β-Si3N4 (P63/m), C on Si's site next to a vacancy of N, on the N site with 3 Si neighbours at a mean 1.74 Å, net spin 1 μB at charge -2 and 0 μB at charge -3, in a metastable form at charge -2
functional: HISS
remark: it has rearranged away from the named sites; the same atoms are lower as another defect; such barriers missed their lab check, and real ones can be far lower
classical barrier for electron capture at charge state -2 (configuration-coordinate diagram): 0.75 eV
activation barrier for capture of an electron at charge -2, Marcus model: 0.20 eV
Marcus barrier for hole capture in charge state -3: 1.86 eV

orthorhombic HfO2 (Pca2_1, #29), lanthanum substituting for hafnium (La_{Hf}), spin-polarized, total moment 2 μB at charge state +1 and 1 μB at charge state 0, not the lowest-energy structure but a metastable one at charge state 0
functional: DD-r²SCAN
remark: the same atoms are lower as another defect; from an extrapolated curve; such barriers missed their lab check, and real ones can be far lower
classical activation energy for hole capture at charge 0, from the CC diagram: 0.00 eV
Marcus barrier for hole capture in charge state 0: 0.02 eV

4H-SiC (P63mc), Si on C's site next to interstitial H, on the hexagonal site of C, net spin 1 μB at charge 0 and 0 μB at charge -1, in a metastable form at charge -1
functional: r²SCAN
remark: one charge is never the lowest (negative U); such barriers missed their lab check, and real ones can be far lower
classical barrier for electron capture at charge state 0 (configuration-coordinate diagram): 0.11 eV
activation barrier for capture of an electron at charge 0, Marcus model: 0.06 eV
classical activation energy for hole capture at charge -1, from the CC diagram: 0.46 eV
Marcus barrier for hole capture in charge state -1: 0.15 eV

β-Ga2O3 (C2/m, #12), gold substituting for gallium (Au_{Ga}), Ga site in a shell of 6 O, mean radius 2.00 Å, charge states +2 and +1 with net moments of 0 μB and 1 μB respectively
functional: HISS
remark: from an extrapolated curve; such barriers missed their lab check, and real ones can be far lower
classical barrier for electron capture at charge state +2 (configuration-coordinate diagram): 1.22 eV

2H-WSe2 (P63/mmc), Ti on W's site, net spin 0 μB at charge 0 and 1 μB at charge -1
functional: r²SCAN
remark: the spin is unsure; such barriers missed their lab check, and real ones can be far lower
classical activation energy for hole capture at charge -1, from the CC diagram: 0.57 eV
Marcus barrier for hole capture in charge state -1: 0.45 eV

diamond cubic Si, cadmium at a substitutional site (Cd_{Si}), spin-polarized, total moment 1 μB at charge state -1 and 0 μB at charge state -2
functional: DD-r²SCAN
remark: the carrier changes its orbital on the way; such barriers missed their lab check, and real ones can be far lower
classical barrier for electron capture at charge state -1 (configuration-coordinate diagram): 0.07 eV
activation barrier for capture of an electron at charge -1, Marcus model: 0.09 eV
Marcus barrier for hole capture in charge state -2: 0.96 eV

cubic C (Fd-3m, #227), vacancy adjacent to beryllium at a substitutional site (Vac_{C}–Be_{C}), spin-polarized, total moment 1 μB at charge state +1 and 0 μB at charge state 0
functional: HISS
remark: such barriers missed their lab check, and real ones can be far lower
classical activation energy for hole capture at charge 0, from the CC diagram: 0.00 eV
Marcus barrier for hole capture in charge state 0: 0.00 eV

monoclinic ZrO2, selenium substituting for oxygen (Se_{O}), O site in a shell of 3 Zr, mean radius 2.09 Å, charge states +1 and 0 with net moments of 1 μB and 0 μB respectively
functional: DD-r²SCAN
remark: it has rearranged away from the named sites; one charge is never the lowest (negative U); the host also self-traps holes; from an extrapolated curve; such barriers missed their lab check, and real ones can be far lower
classical activation energy for hole capture at charge 0, from the CC diagram: 0.72 eV

monoclinic InGaZnO4 (P2/m, #10), fluorine interstitial adjacent to lithium substituting for zinc (F_{i}–Li_{Zn}), ordered cation arrangement, net magnetization 1 μB (q = -1), 0 μB (q = -2)
functional: r²SCAN
remark: the pair isn't bound at some charges; such barriers missed their lab check, and real ones can be far lower
classical barrier for electron capture at charge state -1 (configuration-coordinate diagram): 0.00 eV

sapphire (Al2O3), hydrogen interstitial adjacent to carbon substituting for oxygen (H_{i}–C_{O}), spin-polarized, total moment 0 μB at charge state +3 and 1 μB at charge state +2, not the lowest-energy structure but a metastable one at charge state +2
functional: r²SCAN
remark: it has rearranged away from the named sites; one charge is never the lowest (negative U); one vibration describes it poorly; such barriers missed their lab check, and real ones can be far lower
classical activation energy for hole capture at charge +2, from the CC diagram: 0.20 eV
Marcus barrier for hole capture in charge state +2: 0.19 eV

HfZrO4 (Pc, #7), oxygen self-interstitial (O_{i}), spin-polarized, total moment 1 μB at charge state +1 and 0 μB at charge state 0
functional: HSE06
remark: one charge is never the lowest (negative U); the carrier changes its orbital on the way; such barriers missed their lab check, and real ones can be far lower
classical barrier for electron capture at charge state +1 (configuration-coordinate diagram): 2.48 eV

wurtzite AlN, nitrogen vacancy defect adjacent to hafnium substituting for aluminum (Vac_{N}–Hf_{Al}), spin-polarized, total moment 1 μB at charge state +3 and 0 μB at charge state +2
functional: HISS
remark: the pair isn't bound at some charges; such barriers missed their lab check, and real ones can be far lower
classical activation energy for hole capture at charge +2, from the CC diagram: 0.01 eV
Marcus barrier for hole capture in charge state +2: 0.01 eV

wurtzite GaN (P63mc), O on N's site next to a vacancy of Ga, net spin 1 μB at charge +1 and 2 μB at charge 0
functional: HSE06
remark: the spin is unsure; may be a broken-symmetry spin state; the carrier's state changes on the way, so the curve is extrapolated; the carrier changes its orbital on the way; from an extrapolated curve; such barriers missed their lab check, and real ones can be far lower
classical barrier for electron capture at charge state +1 (configuration-coordinate diagram): 2.18 eV

wurtzite ZnO, oxygen vacancy defect adjacent to sodium substituting for zinc (Vac_{O}–Na_{Zn}), spin-polarized, total moment 0 μB at charge state +1 and 1 μB at charge state 0
functional: HSE06
remark: one charge is never the lowest (negative U); such barriers missed their lab check, and real ones can be far lower
classical activation energy for hole capture at charge 0, from the CC diagram: 0.29 eV

bixbyite Y2O3, bismuth substituting for yttrium (Bi_{Y}), Y site in a shell of 6 O, mean radius 2.28 Å, charge states +2 and +1 with net moments of 0 μB and 1 μB respectively
functional: DD-r²SCAN
remark: one charge is never the lowest (negative U); the host also self-traps holes; such barriers missed their lab check, and real ones can be far lower
classical activation energy for hole capture at charge +1, from the CC diagram: 0.37 eV
Marcus barrier for hole capture in charge state +1: 0.27 eV

zinc-blende GaP, copper substituting for gallium (Cu_{Ga}), spin-polarized, total moment 2 μB at charge state 0 and 1 μB at charge state -1
functional: HISS
remark: from an extrapolated curve; such barriers missed their lab check, and real ones can be far lower
classical activation energy for hole capture at charge -1, from the CC diagram: 0.13 eV

c-BN, nitrogen on the boron site (N_{B}), spin-polarized, total moment 1 μB at charge state -1 and 0 μB at charge state -2, not the lowest-energy structure but a metastable one at charge state -1
functional: r²SCAN
remark: such barriers missed their lab check, and real ones can be far lower
classical barrier for electron capture at charge state -1 (configuration-coordinate diagram): 0.00 eV
activation barrier for capture of an electron at charge -1, Marcus model: 0.00 eV

fluorite CaF2, oxygen substituting for fluorine (O_{F}), spin-polarized, total moment 1 μB at charge state +2 and 0 μB at charge state +1
functional: HSE06
remark: such barriers missed their lab check, and real ones can be far lower
classical activation energy for hole capture at charge +1, from the CC diagram: 0.18 eV

rutile (TiO2), copper substituting for titanium (Cu_{Ti}), spin-polarized, total moment 1 μB at charge state -2 and 0 μB at charge state -3
functional: HSE06
remark: the carrier changes its orbital on the way; depends on the cell's size; such barriers missed their lab check, and real ones can be far lower
classical barrier for electron capture at charge state -2 (configuration-coordinate diagram): 0.01 eV
activation barrier for capture of an electron at charge -2, Marcus model: 0.01 eV

α-quartz GeO2, oxygen vacancy defect (Vac_{O}), spin-polarized, total moment 0 μB at charge state +2 and 1 μB at charge state +1
functional: r²SCAN
remark: one charge is never the lowest (negative U); one vibration describes it poorly; from an extrapolated curve; such barriers missed their lab check, and real ones can be far lower
classical barrier for electron capture at charge state +2 (configuration-coordinate diagram): 0.44 eV
activation barrier for capture of an electron at charge +2, Marcus model: 0.07 eV
Marcus barrier for hole capture in charge state +1: 0.03 eV

cubic GaAs, osmium substituting for gallium (Os_{Ga}), spin-polarized, total moment 1 μB at charge state 0 and 2 μB at charge state -1
functional: HISS
remark: the spin is unsure; from an extrapolated curve; such barriers missed their lab check, and real ones can be far lower
classical barrier for electron capture at charge state 0 (configuration-coordinate diagram): 0.08 eV
classical activation energy for hole capture at charge -1, from the CC diagram: 1.99 eV

bixbyite In2O3, indium vacancy defect adjacent to magnesium substituting for indium (Vac_{In}–Mg_{In}), on In bonded to 6 O at 2.18 Å on average and In bonded to 6 O at 2.19 Å on average, magnetization 0 μB per cell at charge -2 and 1 μB per cell at charge -3, not the lowest-energy form at charge -2
functional: HISS
remark: one charge is never the lowest (negative U); a lower electronic state was found; the pair isn't bound at some charges; one vibration describes it poorly; the host also self-traps holes; such barriers missed their lab check, and real ones can be far lower
classical activation energy for hole capture at charge -3, from the CC diagram: 0.37 eV

zinc-blende SiGe, hydrogen interstitial adjacent to carbon substituting for silicon (H_{i}–C_{Si}), chemically ordered alloy, total spin moment of 1 μ_B in the 0 charge state and 0 μ_B in the -1 charge state, with the -1 state in a metastable geometry
functional: r²SCAN
remark: the same atoms are lower as another defect; such barriers missed their lab check, and real ones can be far lower
classical barrier for electron capture at charge state 0 (configuration-coordinate diagram): 0.00 eV
activation barrier for capture of an electron at charge 0, Marcus model: 0.00 eV
Marcus barrier for hole capture in charge state -1: 0.46 eV

rutile SnO2 (P4_2/mnm, #136), osmium substituting for tin (Os_{Sn}), spin-polarized, total moment 3 μB at charge state +1 and 2 μB at charge state 0
functional: HISS
remark: such barriers missed their lab check, and real ones can be far lower
classical barrier for electron capture at charge state +1 (configuration-coordinate diagram): 0.14 eV
activation barrier for capture of an electron at charge +1, Marcus model: 0.13 eV
classical activation energy for hole capture at charge 0, from the CC diagram: 1.18 eV
Marcus barrier for hole capture in charge state 0: 1.12 eV